DFT results

[LDA] Ba3Sn2O7 [I4/mmm], Bi substituting for Sn, 1 in 4 (remark: doubtful): total spin moment ms of the cell = 0.341 Bohr magnetons, largest atomic spin magnetic moment = 0.067 Bohr magnetons
[mBEEF] monoclinic KTeOF₃ [P2₁, No. 4], neutral F vacancy defect (Vac_F) (site 1 of 3), 24-atom host supercell: total spin moment ms of the cell = 1 Bohr magnetons, largest atomic spin magnetic moment = 0.372 Bohr magnetons
[PBEsol] tetragonal WO3 [P4/ncc], Ni substituting for W, 25% Ni (remark: doubtful: the moment doesn't fit the electron count, so bands are partly filled on this k-mesh): total spin moment ms of the cell = 2.32 Bohr magnetons, largest atomic spin magnetic moment = 0.574 Bohr magnetons
[PBEsol] ilmenite-type ZnSnO3 [R-3], Ag substituting for Sn, 1 in 8: total spin moment ms of the cell = 1 Bohr magnetons, largest atomic spin magnetic moment = 0.335 Bohr magnetons
[r²SCAN] AgBSe₂, neutral Ag-on-Se antisite (Ag_Se) (3-fold site) in a sheet, 32-atom host supercell: total spin moment ms of the cell = 1 Bohr magnetons, largest atomic spin magnetic moment = 0.165 Bohr magnetons
[r²SCAN] MgZn6O7 [Cm], neutral Zn vacancy (site 4 of 6), 28-atom cell: total spin moment ms of the cell = 2 Bohr magnetons, largest atomic spin magnetic moment = 0.389 Bohr magnetons
[HSE06] Cu3AsSe4 [I-42m], Co substituting for As, 1 in 4: total spin moment ms of the cell = 2.808 Bohr magnetons, largest atomic spin magnetic moment = 2.363 Bohr magnetons
[r²SCAN] cubic AgBC₄N₄ (silver tetracyanoborate) [P4̄3m, No. 215], Zn-on-N substitution (Zn_N), on 1 of 16 sublattice sites: total spin moment ms of the cell = 1 Bohr magnetons